NbS₂ (R3̄m) by r2SCAN+rVV10 => ħω_p 4.36 eV, root-mean-square Fermi velocity 4.71 ×10⁵ m/s, product of resistivity and mean free path 13.0 ×10⁻¹⁶ Ω m², lowest free-carrier plasma energy 1.32 eV, largest intraband plasma frequency 5.26 eV, figure of merit ρλ along the optimal transport axis 9.01 ×10⁻¹⁶ Ω m²
VNiIr₂ (R3̄m) by r²SCAN => ħω_p 3.41 eV, root-mean-square Fermi velocity 3.18 ×10⁵ m/s, product of resistivity and mean free path 15.4 ×10⁻¹⁶ Ω m², lowest free-carrier plasma energy 3.31 eV, largest intraband plasma frequency 3.61 eV, figure of merit ρλ along the optimal transport axis 13.3 ×10⁻¹⁶ Ω m²
Ba2InGe (Amm2) by r²SCAN => ħω_p 1.79 eV, root-mean-square Fermi velocity 3.23 ×10⁵ m/s, product of resistivity and mean free path 55.3 ×10⁻¹⁶ Ω m², lowest free-carrier plasma energy 0.76 eV, largest intraband plasma frequency 2.33 eV, figure of merit ρλ along the optimal transport axis 35.1 ×10⁻¹⁶ Ω m²
MnNi₅ (Cmmm) by r²SCAN => ħω_p 5.39 eV, root-mean-square Fermi velocity 4.43 ×10⁵ m/s, product of resistivity and mean free path 9.65 ×10⁻¹⁶ Ω m², lowest free-carrier plasma energy 5.20 eV, largest intraband plasma frequency 5.67 eV, figure of merit ρλ along the optimal transport axis 8.81 ×10⁻¹⁶ Ω m²
Li₃Sr₂HgSb₄ (P4̄m2) by r2SCAN+rVV10 => ħω_p 4.50 eV, root-mean-square Fermi velocity 15.7 ×10⁵ m/s, product of resistivity and mean free path 38.1 ×10⁻¹⁶ Ω m², lowest free-carrier plasma energy 0.24 eV, largest intraband plasma frequency 5.51 eV, figure of merit ρλ along the optimal transport axis 25.4 ×10⁻¹⁶ Ω m²
La2Pt4AlSn3 (P-4m2) by r²SCAN => ħω_p 4.17 eV, root-mean-square Fermi velocity 5.21 ×10⁵ m/s, product of resistivity and mean free path 15.8 ×10⁻¹⁶ Ω m², lowest free-carrier plasma energy 2.51 eV, largest intraband plasma frequency 4.78 eV, figure of merit ρλ along the optimal transport axis 12.1 ×10⁻¹⁶ Ω m²
Th2BeC2 (I4/mmm) by r²SCAN => ħω_p 5.16 eV, root-mean-square Fermi velocity 5.89 ×10⁵ m/s, product of resistivity and mean free path 11.7 ×10⁻¹⁶ Ω m², lowest free-carrier plasma energy 4.56 eV, largest intraband plasma frequency 6.19 eV, figure of merit ρλ along the optimal transport axis 7.99 ×10⁻¹⁶ Ω m²
SrAu₄Cd₂ (I4/mmm) by r²SCAN => ħω_p 5.18 eV, root-mean-square Fermi velocity 9.09 ×10⁵ m/s, product of resistivity and mean free path 18.2 ×10⁻¹⁶ Ω m², lowest free-carrier plasma energy 4.84 eV, largest intraband plasma frequency 5.34 eV, figure of merit ρλ along the optimal transport axis 16.9 ×10⁻¹⁶ Ω m²
Cu₃Zn₂ (R3̄m) by r²SCAN => ħω_p 8.83 eV, root-mean-square Fermi velocity 11.7 ×10⁵ m/s, product of resistivity and mean free path 7.61 ×10⁻¹⁶ Ω m², lowest free-carrier plasma energy 8.72 eV, largest intraband plasma frequency 9.04 eV, figure of merit ρλ along the optimal transport axis 7.45 ×10⁻¹⁶ Ω m²
VPd₆Al (P4/mmm) by r²SCAN => ħω_p 3.30 eV, root-mean-square Fermi velocity 3.22 ×10⁵ m/s, product of resistivity and mean free path 16.3 ×10⁻¹⁶ Ω m², lowest free-carrier plasma energy 2.12 eV, largest intraband plasma frequency 3.76 eV, figure of merit ρλ along the optimal transport axis 13.2 ×10⁻¹⁶ Ω m²
La₄AuTe₂Se (P2/m) by r2SCAN+rVV10 => ħω_p 2.48 eV, root-mean-square Fermi velocity 2.92 ×10⁵ m/s, product of resistivity and mean free path 26.3 ×10⁻¹⁶ Ω m², lowest free-carrier plasma energy 1.89 eV, largest intraband plasma frequency 3.04 eV, figure of merit ρλ along the optimal transport axis 17.5 ×10⁻¹⁶ Ω m²
Sc₄ZnGaAl₂ (R3̄m) by r²SCAN => ħω_p 3.55 eV, root-mean-square Fermi velocity 4.76 ×10⁵ m/s, product of resistivity and mean free path 20.4 ×10⁻¹⁶ Ω m², lowest free-carrier plasma energy 3.41 eV, largest intraband plasma frequency 3.62 eV, figure of merit ρλ along the optimal transport axis 19.6 ×10⁻¹⁶ Ω m²
LaNi₄As₂ (R3̄m) by r²SCAN => ħω_p 3.93 eV, root-mean-square Fermi velocity 3.87 ×10⁵ m/s, product of resistivity and mean free path 12.9 ×10⁻¹⁶ Ω m², lowest free-carrier plasma energy 2.24 eV, largest intraband plasma frequency 4.55 eV, figure of merit ρλ along the optimal transport axis 9.55 ×10⁻¹⁶ Ω m²
Pd3Ag2Zn (Cmmm) by r²SCAN => ħω_p 5.73 eV, root-mean-square Fermi velocity 9.89 ×10⁵ m/s, product of resistivity and mean free path 15.6 ×10⁻¹⁶ Ω m², lowest free-carrier plasma energy 5.52 eV, largest intraband plasma frequency 5.99 eV, figure of merit ρλ along the optimal transport axis 14.6 ×10⁻¹⁶ Ω m²
Hf5Mn4Ni (P4/mmm) by r²SCAN => ħω_p 3.09 eV, root-mean-square Fermi velocity 3.12 ×10⁵ m/s, product of resistivity and mean free path 17.2 ×10⁻¹⁶ Ω m², lowest free-carrier plasma energy 1.00 eV, largest intraband plasma frequency 3.72 eV, figure of merit ρλ along the optimal transport axis 11.9 ×10⁻¹⁶ Ω m²
La₂Mg₃Pt₂Al (Cm) by r²SCAN => ħω_p 2.92 eV, root-mean-square Fermi velocity 3.92 ×10⁵ m/s, product of resistivity and mean free path 24.3 ×10⁻¹⁶ Ω m², lowest free-carrier plasma energy 2.35 eV, largest intraband plasma frequency 3.74 eV, figure of merit ρλ along the optimal transport axis 16.0 ×10⁻¹⁶ Ω m²
hexagonal Cu₃P by r²SCAN => ħω_p 2.07 eV, root-mean-square Fermi velocity 5.42 ×10⁵ m/s, product of resistivity and mean free path 69.2 ×10⁻¹⁶ Ω m², lowest free-carrier plasma energy 2.03 eV, largest intraband plasma frequency 2.14 eV, figure of merit ρλ along the optimal transport axis 66.7 ×10⁻¹⁶ Ω m²
YCo₄Ge (Cmmm) by r²SCAN => ħω_p 2.96 eV, root-mean-square Fermi velocity 2.95 ×10⁵ m/s, product of resistivity and mean free path 17.9 ×10⁻¹⁶ Ω m², lowest free-carrier plasma energy 2.91 eV, largest intraband plasma frequency 3.04 eV, figure of merit ρλ along the optimal transport axis 17.1 ×10⁻¹⁶ Ω m²
Co2RhSe6 (C2/m) by r²SCAN => ħω_p 2.13 eV, root-mean-square Fermi velocity 3.74 ×10⁵ m/s, product of resistivity and mean free path 44.5 ×10⁻¹⁶ Ω m², lowest free-carrier plasma energy 1.07 eV, largest intraband plasma frequency 2.60 eV, figure of merit ρλ along the optimal transport axis 33.0 ×10⁻¹⁶ Ω m²
RuIrTe₆ (P1̄) by r2SCAN+rVV10 => ħω_p 2.69 eV, root-mean-square Fermi velocity 3.96 ×10⁵ m/s, product of resistivity and mean free path 28.5 ×10⁻¹⁶ Ω m², lowest free-carrier plasma energy 2.30 eV, largest intraband plasma frequency 3.00 eV, figure of merit ρλ along the optimal transport axis 23.5 ×10⁻¹⁶ Ω m²
FePd₈Al₂ (C2/m) by r²SCAN => ħω_p 4.43 eV, root-mean-square Fermi velocity 4.87 ×10⁵ m/s, product of resistivity and mean free path 14.6 ×10⁻¹⁶ Ω m², lowest free-carrier plasma energy 4.03 eV, largest intraband plasma frequency 4.63 eV, figure of merit ρλ along the optimal transport axis 13.4 ×10⁻¹⁶ Ω m²
Ba2CuSi (Amm2) by r²SCAN => ħω_p 3.06 eV, root-mean-square Fermi velocity 4.11 ×10⁵ m/s, product of resistivity and mean free path 21.9 ×10⁻¹⁶ Ω m², lowest free-carrier plasma energy 1.75 eV, largest intraband plasma frequency 4.68 eV, figure of merit ρλ along the optimal transport axis 9.55 ×10⁻¹⁶ Ω m²
ordered Ba₀.₂Ca₀.₈Au (P4/mmm) by r²SCAN => ħω_p 5.08 eV, root-mean-square Fermi velocity 6.24 ×10⁵ m/s, product of resistivity and mean free path 13.2 ×10⁻¹⁶ Ω m², lowest free-carrier plasma energy 4.40 eV, largest intraband plasma frequency 5.39 eV, figure of merit ρλ along the optimal transport axis 11.7 ×10⁻¹⁶ Ω m²
TbNiIn (P6̄2m) by r²SCAN => ħω_p 3.61 eV, root-mean-square Fermi velocity 3.12 ×10⁵ m/s, product of resistivity and mean free path 14.6 ×10⁻¹⁶ Ω m², lowest free-carrier plasma energy 3.06 eV, largest intraband plasma frequency 4.51 eV, figure of merit ρλ along the optimal transport axis 9.11 ×10⁻¹⁶ Ω m²
Ni₅ZnGa₄ (P4/mmm) by r²SCAN => ħω_p 6.33 eV, root-mean-square Fermi velocity 6.38 ×10⁵ m/s, product of resistivity and mean free path 8.03 ×10⁻¹⁶ Ω m², lowest free-carrier plasma energy 5.98 eV, largest intraband plasma frequency 6.50 eV, figure of merit ρλ along the optimal transport axis 7.51 ×10⁻¹⁶ Ω m²
Ca₂AgAl₇ (P4̄m2) by r²SCAN => ħω_p 4.11 eV, root-mean-square Fermi velocity 7.78 ×10⁵ m/s, product of resistivity and mean free path 24.1 ×10⁻¹⁶ Ω m², lowest free-carrier plasma energy 1.65 eV, largest intraband plasma frequency 4.90 eV, figure of merit ρλ along the optimal transport axis 17.2 ×10⁻¹⁶ Ω m²
Tl2Po5 (C2/m) by r2SCAN+rVV10 => ħω_p 3.68 eV, root-mean-square Fermi velocity 7.12 ×10⁵ m/s, product of resistivity and mean free path 28.8 ×10⁻¹⁶ Ω m², lowest free-carrier plasma energy 2.42 eV, largest intraband plasma frequency 5.23 eV, figure of merit ρλ along the optimal transport axis 16.9 ×10⁻¹⁶ Ω m²
HfTa₃Mn₄ (P4/mmm) by r²SCAN => ħω_p 4.53 eV, root-mean-square Fermi velocity 4.30 ×10⁵ m/s, product of resistivity and mean free path 13.3 ×10⁻¹⁶ Ω m², lowest free-carrier plasma energy 4.09 eV, largest intraband plasma frequency 4.74 eV, figure of merit ρλ along the optimal transport axis 12.3 ×10⁻¹⁶ Ω m²
TaRh₂Ir₈ (C2/m) by r²SCAN => ħω_p 4.66 eV, root-mean-square Fermi velocity 3.64 ×10⁵ m/s, product of resistivity and mean free path 9.07 ×10⁻¹⁶ Ω m², lowest free-carrier plasma energy 4.57 eV, largest intraband plasma frequency 4.74 eV, figure of merit ρλ along the optimal transport axis 8.44 ×10⁻¹⁶ Ω m²
V₂Pd₉In (P4/mmm) by r²SCAN => ħω_p 3.09 eV, root-mean-square Fermi velocity 3.26 ×10⁵ m/s, product of resistivity and mean free path 18.8 ×10⁻¹⁶ Ω m², lowest free-carrier plasma energy 1.40 eV, largest intraband plasma frequency 3.66 eV, figure of merit ρλ along the optimal transport axis 13.8 ×10⁻¹⁶ Ω m²
Hf₃As₂ (Pnma) by r²SCAN => ħω_p 2.22 eV, root-mean-square Fermi velocity 3.10 ×10⁵ m/s, product of resistivity and mean free path 34.0 ×10⁻¹⁶ Ω m², lowest free-carrier plasma energy 1.92 eV, largest intraband plasma frequency 2.59 eV, figure of merit ρλ along the optimal transport axis 29.8 ×10⁻¹⁶ Ω m²
Sc₅Ir₂Ga₅ (Immm) by r²SCAN => ħω_p 2.33 eV, root-mean-square Fermi velocity 2.49 ×10⁵ m/s, product of resistivity and mean free path 25.3 ×10⁻¹⁶ Ω m², lowest free-carrier plasma energy 2.07 eV, largest intraband plasma frequency 2.58 eV, figure of merit ρλ along the optimal transport axis 21.7 ×10⁻¹⁶ Ω m²